Simulation summary

O vacancy near the interface of SiO2 on the polar faces of 4H-SiC, 2.6 Å into a-SiO2 from interface 1, SiO2/4H-SiC(0001) (Si face); HISS (remark: one site in one model; the same calculation in HSE06 missed its lab check); ε(+2/0) − E_VBM, 4H-SiC 0.97 eV